Computed values

polar orthorhombic (Pca21) ZrO2 with La on 6.25% of the cation sites and compensating vacancies on 1.56% of the O sites, with the dopants filling adjacent cation planes in turn, normal to the polar phase's c axis, stress-free, Zr30La2O63 cell, uniform polarization reversal with oxygen crossing the cation planes, through Pbcm / DFT-LDA (remark: not checked against measurements) / barrier height for polarization switching: 112.7 meV per formula unit / E_reversed − E_initial (dopants fixed in place): -1.0 meV per formula unit / spontaneous polarization P_s (half the switched charge along c): 61.6 μC/cm2
a-Si₃N₄ with 4.3 NH₂/nm² and 4.3 NH/nm², reaction N-H* + MoCl5 → N-MoCl4* + HCl, 1.16 nm² cell / rev-vdW-DF2//r²SCAN+rVV10 (remark: not checked against measurements; its edge-sharing tetrahedra may be unusually reactive; one patch of a glass that a learned potential made; the slab has a lower form) / ΔE, separated reactants → separated products: -0.55 eV / ΔE, separated reactants → separated products, annealed surface: -0.73 eV